Calculated properties

wurtzite-structured Al0.67Sc0.33N(0001) thin film with zirconium (0001) top and bottom electrodes shorted together, single-domain film of 8 cation layers, zigzag-chain ordering of the minority cation, hcp Zr coherently strained to the film by r2SCAN+rVV10 (remark: not checked against measurements) => bulk ⟨Δz⟩ (mean out-of-plane polar cation–anion offset) 0.50 Å
rearranged configuration of a-SiO2 with surface OH after HF adsorption at 5.5 molecules/nm², surface unit cell of 1.45 nm² by r2SCAN+rVV10 (remark: a rebuilt layer, which a real surface needn't reach; from a provisional projection; one patch of a glass that a learned potential made) => mean ICOHP in the starting surface of the silicon–oxygen back bonds that remain intact, surface Si subsequently bonded to 1 added F -8.83 eV, mean ICOHP of the intact Si–O back bonds after modification, for surface Si bonded to 1 added F -9.17 eV